Crystal & Case & Functional & Remark & Result \\
\hline
fluorinated monoclinic ZrO2(-111), with 18.0 F per nm² & ligand transfer F* + TiCl4 → Cl* + TiFCl3, which hands Cl to a top Zr atom (originally bonded to 5 F and 3 O; already with 1 Cl in place of as many F), 1.33 nm² cell & r2SCAN+rVV10 & not checked against measurements; the starting surface has a lower form; the surface is metastable, as it has a lower form & adsorption energy before reaction (negative if bound) -0.50 eV; reaction energy (from the separated reactants to the adsorbed products, before desorption) -0.31 eV \\
Ge(100)-(2×1), with one H on each dimer atom & etch step (*Ge)2(*GeH)Ge• + CHF3(g) → (*Ge)2(*GeH)GeF + CHF2(g) (the dangling bond taking F from CHF3), 1.28 nm² cell & r2SCAN+rVV10 & not checked against measurements & adsorption energy before reaction (negative if bound) -0.21 eV; reaction energy (from the separated reactants to the separated products) 0.59 eV; reaction energy (from the separated reactants to the adsorbed products, before desorption) 0.37 eV; desorption energy of the gaseous product 0.22 eV \\
clean (110) surface of GaAs strained in-plane by −1.5% & reaction AsH3(g) → AsH2* + H* (dissociative adsorption; AsH2 goes to the Ga atom and H to the As atom) at two bonded surface atoms (bare Ga and bare As), 1.31 nm² surface cell & ωB97M-V//r2SCAN+rVV10 & not checked against measurements & adsorption energy before reaction (negative if bound) -0.66 eV; reaction energy (from the separated reactants to the product) -0.18 eV; reaction energy (from the separated reactants to the product, at the best site found) -0.75 eV \\
α-Al2O3 (0001), clean surface & etch step CF4(g) → CF2 (on 1 O) + 2 F (each on 1 Al), with the surface's O-Al formed, and O-Al parted (CF4 breaking its C-F bond), 1.37 nm² surface cell & RPBE//r2SCAN+rVV10 & not checked against measurements & adsorption energy before reaction (negative if bound) 0.12 eV; reaction energy (from the separated reactants to the product) -2.01 eV \\
Si(100)-(2×1), with one H on each dimer atom & reaction Si-H* + Zr(NEtMe)4 → Si-Zr(NEtMe)3* + HNEtMe (ligand exchange on a hydrogen-ended surface), 1.18 nm² cell & rev-vdW-DF2//r2SCAN+rVV10 & not checked against measurements & adsorption energy before reaction (negative if bound) -0.83 eV; reaction energy (from the separated reactants to the separated products) -0.29 eV; reaction energy (from the separated reactants to the separated products, at the best site found) -0.40 eV; reaction energy (from the separated reactants to the adsorbed products, before desorption) -0.60 eV; desorption energy of the gaseous product 0.32 eV \\
hydroxylated monoclinic HfO2(001), with 7.6 bridging OH per nm² & reaction O-H* + Zr(NMe2)4 → O-Zr(NMe2)3* + HNMe2 (first ligand exchange), 1.06 nm² supercell & rev-vdW-DF2//r2SCAN+rVV10 & not checked against measurements; crowded by its periodic images & adsorption energy before reaction (negative if bound) -1.94 eV \\
β-Si3N4(0001) terminated with 6.0 OH and 6.0 NH groups per nm² & reaction O-H* + Si2Cl6 → O-Si(SiCl3)Cl2* + HCl (first ligand exchange; SiCl3 = trichlorosilyl), 1.50 nm² supercell & HSE06-D3(BJ)//r2SCAN+rVV10 & not checked against measurements; a more strongly bound state lies off this path; the gas binds more strongly elsewhere, from where a barrier would be higher & adsorption energy before reaction (negative if bound) -0.53 eV \\
hydroxylated rutile SnO2(110), with 4.7 terminal OH and 4.7 bridging OH per nm² & etch step *Sn + *OH + HF(g) → *Sn-F + H2O(g) (HF turning OH into H2O), 1.29 nm² surface cell & rev-vdW-DF2//r2SCAN+rVV10 & not checked against measurements; sensitive to the slab's thickness & adsorption energy before reaction (negative if bound) -0.64 eV; reaction energy (from the separated reactants to the separated products) -0.18 eV; reaction energy (from the separated reactants to the separated products, at the best site found) -0.18 eV \\
α-cristobalite SiO2(101) with 4.9 single silanols per nm² & reaction O-AlEt2* + H2O2 → O-AlEt(OOH)* + C2H6 (co-reactant's ligand exchange; following O-H* + AlEt3 → O-AlEt2* + C2H6; the grafted Al is bonded to one O and one OH of the surface), 1.63 nm² cell & HSE06-D3(BJ)//r2SCAN+rVV10 with a ωB97M-V cluster correction & not checked against measurements; includes a rearrangement of the surface & adsorption energy before reaction (negative if bound) -0.86 eV \\
bare wurtzite ZnO(10-10) & reaction N2H4 → NHNH2* + H* (dissociative adsorption), 1.34 nm² cell & r2SCAN+rVV10 & not checked against measurements & adsorption energy before reaction (negative if bound) -1.98 eV; reaction energy (from the separated reactants to the product) -1.72 eV \\
clean (001) surface of AlAs in the c(4×4)β structure & reaction H2(g) → H* + H* (dissociative adsorption) at the two atoms of one dimer (bare As and bare As), central dimer of the block, 1.28 nm² surface cell & r2SCAN+rVV10 & not checked against measurements & adsorption energy before reaction (negative if bound) -0.03 eV \\
bare rutile-phase TiO2(110) slab & ligand transfer O* + Hacnac → O-H* + acnac* (acnac = 4-iminopent-2-en-2-olate), which hands acnac to a top Ti atom (originally bonded to 5 O), 1.15 nm² surface cell & r2SCAN+rVV10 & not checked against measurements; sensitive to the slab's thickness & adsorption energy before reaction (negative if bound) -2.12 eV; reaction energy (from the separated reactants to the product) -1.80 eV \\
otherwise H-covered 3C-SiC(001)-2×1 & reaction SiCl4(g) → SiCl3* + Cl* (dissociative adsorption) at the two atoms of one dimer (bare Si and bare Si), 1.52 nm² surface cell & RPBE//r2SCAN+rVV10 & not checked against measurements & adsorption energy before reaction (negative if bound) 0.35 eV; reaction energy (from the separated reactants to the product) -1.47 eV \\
unpassivated Ir(111) surface & reaction Ti(NMe2)4 → Ti(NMe2)3* + NMe2* (dissociative adsorption), 1.02 nm² surface cell & rev-vdW-DF2//r2SCAN+rVV10 & not checked against measurements & adsorption energy before reaction (negative if bound) -2.84 eV; reaction energy (from the separated reactants to the product) -2.73 eV; reaction energy (from the separated reactants to the product, at the best site found) -3.12 eV \\
clean GaN(11-20) & reaction Zn(C2H5)2(g) → ZnC2H5* + C2H5* (dissociative adsorption; ZnC2H5 goes to the N atom and C2H5 to the Ga atom) at two bonded surface atoms (bare Ga and bare N), 1.14 nm² cell & RPBE//r2SCAN+rVV10 & not checked against measurements & adsorption energy before reaction (negative if bound) 0.17 eV; reaction energy (from the separated reactants to the product) -0.72 eV \\
Si(110) surface with all other surface sites capped by H & reaction C2H4(g) → C2H4* (addition to dangling bonds; one C atom bonds to each site) at two top atoms that face each other across a trough (bare Ge and bare Ge), 1.25 nm² surface cell & HSE06-D3(BJ)//r2SCAN+rVV10 & not checked against measurements & adsorption energy before reaction (negative if bound) -0.51 eV; reaction energy (from the separated reactants to the product) -2.38 eV \\
hydroxylated β-Ga2O3(010) with 5.8 terminal and 5.8 bridging OH/nm² & reaction OH* + EtOH → OEt* + H2O (surface group's replacement), 1.37 nm² surface cell & RPBE//r2SCAN+rVV10 & not checked against measurements & adsorption energy before reaction (negative if bound) -0.01 eV; reaction energy (from the separated reactants to the separated products) 0.33 eV; reaction energy (from the separated reactants to the adsorbed products, before desorption) -0.01 eV; desorption energy of the gaseous product 0.34 eV \\